Calculations on Ca4Cl5F3 (space group P-43m) with PET-MAD-S 1.6 (machine-learned potential) yield a V/N of 21.1 Å³ per atom.
With GGA-PBEsol, we obtain for B2NP(11-20) surface (space group P3m1) (t_film = 7.2 Å) a surface energy γ of 0.17 J/m2.
With PBEsol+D3(BJ), we obtain for a neutral arsenic-site vacancy (site 3 of 3) in Al7P4As3 (space group R3m) (42-atom host supercell, chemical potentials taken from the elemental phases) (remark: doubtful: it includes the strain energy of another functional's geometry) an energy of formation of 4.05 eV.
Calculations on SnSiC2 (space group P3m1) with MACE-MPA-0+D3(BJ) (machine-learned potential) yield a Hill shear modulus of 86.67 GPa, an E_Hill of 223.2 GPa, an elastic constant C11 of 286.9 GPa, an elastic constant C12 of 112.7 GPa, an elastic constant C13 of 101.9 GPa and an elastic constant C33 of 381.1 GPa.
With r²SCAN, we obtain for BiSi15 (space group P1) (middle pair) a calculated electronic gap between occupied and empty levels of 0.019 eV.
With r²SCAN, we obtain for SnGeSi (space group P3m1) an electronic density of states near the Fermi level (within about 0.4 eV) of 0.045 states/eV per atom.
Calculations on NaLiAl2Se4 (space group C2221) with PBEsol+D3 (remark: doubtful: it includes the strain energy of another functional's geometry) yield a ΔH_f of -1.04 eV atom⁻¹.
With r²SCAN+D4, we obtain for a two-dimensional (2D) nanosheet of Sb2SeTe2 (space group R3m) (1 monolayer) (remark: doubtful) a valence band maximum below the vacuum level of 5.56 eV.